Calculated properties

Within LDA, the (101) facet of C16 Zr2Fe (10.4 Å film) is found to have a work function of 4.0 eV.
A (100) thin film of GeTe (about 12 Å thick, with Sn for the outermost Ge) was studied in revPBE, where its calculated band-gap energy equals 0.0 eV.